{"formula": "Al/Ir-terminated IrAl(110) with adsorbed Ir(CH2CHCH2)2", "xc": "r2SCAN+rVV10//rev-vdW-DF2", "remark": "the same calculation in rev-vdW-DF2 missed its lab check; a bond is so stretched that an adsorbate may be little more than its pieces; some starts fell apart, so it may be short-lived", "formation energy (against Ir(s), CH4(g) and H2(g)) [eV]": 5.66}
{"formula": "O vacancy near the interface of a-HfO2 on ML WSe2", "case": "within amorphous HfO2 at 2.0 Å from interface 2, bonded neighbors of site: 3 Hf, EF − EV(monolayer WSe2) = 0, vs. molecular O2", "xc": "HSE06+D3(BJ)", "remark": "one site in one model; a lower structure may be missing; not checked against measurements", "formation energy (charge +2) [eV]": 2.70}
{"formula": "CCHCCHCC adsorbed on Ru(10-15)", "xc": "rev-vdW-DF2", "remark": "this method missed its lab check", "formation energy (against CH4(g) and H2(g)) [eV]": 6.01}
{"formula": "near-interface oxygen vacancy in a-Al2O3/a-SiO2", "case": "with the Fermi level at the a-Al2O3 VBM and O2 molecules as reference state, 4.5 Å into a-SiO2 from interface 2, 2 silicon neighbors", "xc": "HSE06 hybrid DFT", "remark": "one site in one model; not converged with the cell's size; not checked against measurements", "formation energy (charge +2) [eV]": -0.38}